{"formula": "Ta2W2SSe7", "sg": "Pm", "case": "neutral Se vacancy (site 7 of 7), 24-atom cell, from the pure elements", "xc": "PET-OMat-S (machine-learned potential)", "remark": "doubtful: it includes the strain energy of another functional's geometry", "E_form [eV]": 3.3}
{"formula": "Ga₂PtCo₂IrMn₂", "sg": "P4̄m2, #115", "case": "neutral iridium on the cobalt site (site 2 of 2), pure-element reservoirs, 32-atom supercell", "xc": "PET-OMat-S (machine-learned potential)", "E_form [eV]": -0.2}
{"formula": "Zr2NiS4", "sg": "Cm", "case": "neutral Ni-on-S antisite (site 2 of 4), 35-atom cell, from the pure elements", "xc": "MACE-MPA-0 (machine-learned potential)", "E_form [eV]": 3.7}
{"formula": "Hf2Ta3Mo3C8", "sg": "P1", "case": "neutral Mo-on-Ta antisite (site 2 of 3), 32-atom cell, from the pure elements", "xc": "GGA-PBEsol", "remark": "doubtful: the cell isn't fully relaxed", "E_form [eV]": 1.5}
{"formula": "Al₃RuNb₈C₄", "sg": "Imm2, #44", "case": "neutral vacancy on the niobium sublattice (site 2 of 4), pure-element reservoirs, 32-atom supercell", "xc": "r2SCAN+SOC", "remark": "doubtful: it includes the strain energy of another functional's geometry", "E_form [eV]": 3.7}
{"formula": "AlNi₉Ta₂", "sg": "P4/mmm, #123", "case": "neutral vacancy on the tantalum sublattice, pure-element reservoirs, 48-atom supercell", "xc": "GGA-PBEsol", "E_form [eV]": 1.2}
{"formula": "InHf₂Te₄", "sg": "P2/m, #10", "case": "neutral indium on the hafnium site (site 2 of 2), pure-element reservoirs, 28-atom supercell", "xc": "PET-OMAD-S (machine-learned potential)", "E_form [eV]": 1.8}
{"formula": "Mn2CoAl3", "sg": "P4/mmm", "case": "neutral Mn-on-Al antisite (12-fold site), 24-atom cell, from the pure elements", "xc": "r²SCAN", "E_form [eV]": 1.1}
{"formula": "Mo₇Ta", "sg": "P4/mmm, #123", "case": "neutral carbon in an interstitial position, supercell of 32 atoms, under tantalum-rich conditions", "xc": "r²SCAN", "E_form [eV]": 1.2}
{"formula": "WPt6In", "sg": "P4/mmm", "case": "neutral Pt vacancy (next to 4 In and 8 Pt), 32-atom cell, from the pure elements", "xc": "HSE06", "remark": "doubtful: it includes the strain energy of another functional's geometry", "E_form [eV]": 1.0}
{"formula": "Sn₂MgO₃", "sg": "Pmmn, #59", "case": "neutral magnesium on the tin site, pure-element reservoirs, 24-atom supercell", "xc": "r2SCAN+D3(BJ)", "E_form [eV]": -2.1}
{"formula": "Y5Rh2Pd", "sg": "Fmmm", "case": "neutral Pd-on-Rh antisite, 32-atom cell, from the pure elements", "xc": "GGA-PBEsol", "remark": "doubtful: it relaxed to a cell whose proportions differ from the given one's by over 8%", "E_form [eV]": 0.0}
{"formula": "Ga₃Pd₄Ge", "sg": "R3, #146", "case": "neutral vacancy on the palladium sublattice (next to 5 Ga, 2 Ge and 6 Pd), pure-element reservoirs, 32-atom supercell", "xc": "PET-MAD-S 1.6 (machine-learned potential)", "E_form [eV]": 1.5}
{"formula": "Bi₂Ba₂O₂Te₃", "sg": "C2/m, #12", "case": "neutral tellurium self-interstitial, pure-element reservoirs, 27-atom supercell", "xc": "GGA-PBEsol", "E_form [eV]": 2.1}
{"formula": "SnLi₂S₃", "sg": "C2/c, #15", "case": "neutral vacancy on the tin sublattice (site 2 of 2), pure-element reservoirs, 24-atom supercell", "xc": "HSE06", "remark": "doubtful: it includes the strain energy of another functional's geometry", "E_form [eV]": 7.1}
{"formula": "In₃Ag₃Ni₄", "sg": "P3̄m1, #164", "case": "neutral carbon in an interstitial position, pure-element reservoirs, 30-atom supercell", "xc": "r2SCAN+rVV10", "E_form [eV]": 0.5}
{"formula": "Sr4Pt3Ga", "sg": "Pmm2", "case": "neutral Sr vacancy (next to 6 Pt), 32-atom cell, from the pure elements", "xc": "BLYP", "remark": "doubtful: it includes the strain energy of another functional's geometry", "E_form [eV]": 3.1}
{"formula": "RuLaBa₂O₆", "sg": "P1̄, #2", "case": "neutral lanthanum on the barium site, pure-element reservoirs, 30-atom supercell", "xc": "r2SCAN+rVV10", "remark": "not the ground state; doubtful: it includes the strain energy of another functional's geometry", "E_form [eV]": -1.1}
{"formula": "Sr₄P₂ClBr", "sg": "P2/m, #10", "case": "neutral vacancy on the phosphorus sublattice (site 1 of 2), pure-element reservoirs, 32-atom supercell", "xc": "r²SCAN", "E_form [eV]": 4.3}
{"formula": "Mo₃Zr₃N₄", "sg": "R32, #155", "case": "neutral hydrogen in an interstitial position, pure-element reservoirs, 40-atom supercell", "xc": "MS-PBEl", "remark": "doubtful: it includes the strain energy of another functional's geometry", "E_form [eV]": 0.2}
{"formula": "Co₄Hf₃Si₄", "sg": "Immm, #71", "case": "neutral cobalt on the silicon site (6-fold site), pure-element reservoirs, 33-atom supercell", "xc": "r²SCAN", "E_form [eV]": 3.1}
{"formula": "Mo₃TiS₄Se₄", "sg": "P3m1, #156", "case": "neutral vacancy on the selenium sublattice (site 1 of 4), pure-element reservoirs, 36-atom supercell", "xc": "r2SCAN+D3(BJ)", "E_form [eV]": 3.1}
{"formula": "Al₂CuZr", "sg": "C2/m, #12", "case": "neutral vacancy on the zirconium sublattice (20-fold site), pure-element reservoirs, 36-atom supercell", "xc": "r2SCAN+rVV10", "remark": "doubtful: it includes the strain energy of another functional's geometry", "E_form [eV]": 3.5}
{"formula": "MgZn2SeTe2", "sg": "P3m1", "case": "neutral Zn-on-Te antisite (next to 3 Mg and 1 Zn), 24-atom cell, from the pure elements", "xc": "HSE06", "remark": "doubtful: it includes the strain energy of another functional's geometry", "E_form [eV]": 4.0}
{"formula": "Bi₅S₇", "sg": "C2/m, #12", "case": "neutral vacancy on the sulfur sublattice (site 2 of 4), supercell of 36 atoms, under sulfur-rich conditions", "xc": "LDA", "remark": "doubtful: it includes the strain energy of another functional's geometry", "E_form [eV]": 1.2}
{"formula": "In5AlPSb5", "sg": "P1", "case": "neutral In vacancy (site 5 of 5), 36-atom cell, from the pure elements", "xc": "LDA", "remark": "doubtful: it includes the strain energy of another functional's geometry", "E_form [eV]": 2.4}
{"formula": "InPd₁₂Sb₃", "sg": "P4/mmm, #123", "case": "neutral indium on the palladium site (site 3 of 5), pure-element reservoirs, 32-atom supercell", "xc": "GGA-PBEsol", "E_form [eV]": 1.4}
{"formula": "CaRhCu4", "sg": "F-43m", "case": "neutral Rh vacancy, 24-atom cell, from the pure elements", "xc": "vdW-DF3-opt1", "remark": "doubtful: it includes the strain energy of another functional's geometry", "E_form [eV]": 1.0}
{"formula": "Au₄Sr₂Ge₃As", "sg": "P4̄m2, #115", "case": "neutral vacancy on the gold sublattice (site 1 of 3), pure-element reservoirs, 30-atom supercell", "xc": "SevenNet-l3i5 (machine-learned potential)", "E_form [eV]": 0.8}
{"formula": "AlMn₄Ge", "sg": "Pmc2₁, #26", "case": "neutral germanium on the manganese site (next to 3 Al, 2 Ge and 7 Mn), pure-element reservoirs, 24-atom supercell", "xc": "r²SCAN", "E_form [eV]": 0.7}
{"formula": "Al₂Pd₈Hf", "sg": "Immm, #71", "case": "neutral vacancy on the aluminum sublattice, pure-element reservoirs, 33-atom supercell", "xc": "HSE06", "remark": "doubtful: it includes the strain energy of another functional's geometry", "E_form [eV]": 3.6}
{"formula": "Al₃AuY₃Si₂", "sg": "P31m, #157", "case": "neutral silicon self-interstitial, pure-element reservoirs, 27-atom supercell", "xc": "GGA-PBEsol", "E_form [eV]": 2.9}